| Formula | Case | Functional | Remark | Result |
|---|---|---|---|---|
| hydrogenated amorphous silicon carbon nitride (SiCN:H) with 21 at.% H (model composition Si46N32C26H28) | reaction Si-C + H2 → Si-H + H-C of one molecule with one Si-C bond, at one 1.9 Å bond picked for a low product, with the attacked Si bonded to 2 N and 2 C, and the leaving C to 3 Si at angles of 110° and 117° to the bond, with the molecule beside it, before it reacts | r2SCAN+rVV10 | the glass is a bond-switching model | distance from the attacked Si to the leaving C 1.90 Å; distance from the attacked Si to the molecule's attacking H 2.79 Å; distance from the molecule's attacking H to the transferred H 0.75 Å; distance from the leaving C to the transferred H 2.99 Å |
| hydrogenated amorphous silicon-carbon alloy (a-SiC:H) with 42 at.% H (model composition Si40C44H60) | reaction Si-C + HBr → Si-Br + H-C of one molecule with one Si-C bond, at one 1.88 Å bond picked as typical, with the attacked Si bonded to 3 C and 1 Si, and the leaving C to 2 H and 2 Si at angles of 101°, 113° and 116° to the bond, in the product | r2SCAN+rVV10 | the glass is a bond-switching model | distance from the attacked Si to the leaving C 4.07 Å; distance from the attacked Si to the molecule's Br 2.30 Å; distance from the molecule's Br to the transferred H 2.58 Å; distance from the leaving C to the transferred H 1.08 Å |
| amorphous SiOCN with 11% H (modelled as Si40O40N18C10H14) | reaction Si-C + CH3OH → Si-OCH3 + H-C of one molecule with one Si-C bond, at one 1.88 Å bond picked as typical, with the attacked Si bonded to 2 O, 1 N and 1 C, and the leaving C to 2 H and 2 Si at angles of 106°, 106° and 129° to the bond, in the product | r2SCAN+rVV10 | the glass is a bond-switching model | distance from the attacked Si to the leaving C 3.40 Å; distance from the attacked Si to the molecule's O 1.62 Å; distance from the molecule's O to the transferred H 2.10 Å; distance from the leaving C to the transferred H 1.08 Å |